DFT results

Crystal & Space group & System & Method & Remark & Average electron effective mass [m0] \\
\hline
SnGe$_{2}$S$_{6}$ & C2 & - & PBE & - & 0.39 \\
Sn$_{3}$S$_{2}$Se$_{4}$ & C2/m & free-standing 2D crystal, thickness of 2 layers & r2SCAN & doubtful & 0.34 \\
YScP$_{2}$O$_{8}$ & I$\bar{4}$m2 & - & PBEsol & - & 3.03 \\
HfSSe & P2$_{1}$/m & free-standing 2D crystal, thickness of 3 layers & PBE+D3(BJ) & - & 0.38 \\